{"formula": "Ga₃Al₅O₁₂", "sg": "#1", "xc": "PET-MAD-S 1.6 (machine-learned potential)", "formation energy referenced to the Pbcn phases of Ga₂O₃ and Al₂O₃ [meV atom⁻¹]": 4.939}